First-principles data

* quartz-type germanium oxide, Ca$_\text{Ge}$: DD-RSH-CAM (remark: this charge state isn't settled) d$_{min}$(Ca–O), q = -2 2.14 Å, off-center displacement of Ca (charge state -2) 0.27 Å